DFT results

Task: estimate the DFT-r2SCAN result for Ti4N3 (Cmmm).
Answer: logarithmically averaged phonon energy ħω_log 34.7 meV, intrinsic London penetration depth calculated with r²SCAN 58 nm, ξ$_0$ (clean limit, r2SCAN) 229 nm, r2SCAN superconducting gap anisotropy on the Fermi surface 85 % and λ$_{ep}$⟨(ħω)²⟩ with the r²SCAN functional 880 meV²

Task: estimate the DFT-r2SCAN result for tetragonal CoNi$_4$Zn$_2$Si$_8$ (I4/m) (spin-orbit: if heavy).
Answer: logarithmically averaged phonon energy ħω_log 21.6 meV, London magnetic penetration depth of the defect-free crystal (r2SCAN plus any SOC correction) 46 nm, coherence length ξ of the defect-free superconductor from r2SCAN, with any correction for spin-orbit interaction 535 nm, relative width of the superconducting gap distribution on the Fermi surface in r2SCAN, with any spin-orbit coupling correction 43 % and λ⟨ω²⟩ (r2SCAN, with any SOC correction) 389 meV²